formula, case, method, remark, "TS energy referenced to the separated reactants, neutral site and gas-phase NH3 [eV]"
regular Si-Si bond site near the interface in model 2 of the SiO2/Si(001) stack, "1.9 Å into the Si from interface 1, total charge 0, reaction: Si-Si + NH3 → Si-NH2 + H-Si", r2SCAN+rVV10, "one path at one site in one model; an end point may not be fully relaxed; more than one step, with one saddle converged; not checked against measurements", 1.71